Calculated properties

With HISS, we obtain for Al2Sc5N7 (#166) (under biaxial strain of +1.5% in the (0001) plane, other dimensions fixed) a theoretical smallest direct gap of 3.197 eV.
With DFT (PBEsol), we obtain for CdHf (#129) (remark: doubtful) a mean carrier speed at the Fermi energy of 4.503 10⁵ m/s.
With HSE06 hybrid DFT, we obtain for Mg2SnPb3As4 (Pm) a volume per atom of 26.2 A^3/atom.
With DFT (PBEsol), we obtain for ScGaAl2N4 (Cmmm) (at 12 GPa) a lowest zone-center optical phonon frequency (negative if imaginary) of 198.1 cm⁻¹, a directionally averaged lattice thermal conductivity κ_L at 300 K of 24.59 W/m·K and a mean κ_lat of the monoisotopic crystal at T = 300 K of 24.78 W/m·K.
Calculations on aluminum niobate (#65) with DD-r2SCANH yield a theoretical smallest direct gap of 3.648 eV.
Calculations on KCl2 (#139) with HSE06 hybrid DFT yield a theoretical bandgap energy of 4.41 eV.
Calculations on ordered W0.5Mo0.5Pt (#47) with HSE06 hybrid DFT yield a theoretical bandgap energy of 0.00 eV.
Calculations on Ru2MoTi3 (#123) with HSE06 hybrid DFT yield a volume per atom of 14.7 A^3/atom.